Calculated properties

Formula & Case & Theory & Remark & Core-level Hf 4f7/2 binding energy (from the vacuum level of the adsorbate-free surface, calibrated to one measured line) [eV] \\
\hline
bare (001) surface of monoclinic HfO$_2$ & surface Hf atom (bonded to 6 O, and to O of the adsorbate; 1.2 Å below the adsorbate-free surface's top heavy atom) beside intact adsorbed HCOOH, coverage = 0.95/nm2 & PBEsol ΔSCF on r2SCAN+rVV10 geometries & its lab check passed, but had no case like this; the surface is metastable, as it has a lower form; its calibration, in a metal, may not carry over; at best metastable, as a reacted form is lower; a bond of the surface opens; less sure for a transition metal in a compound & 21.91 \\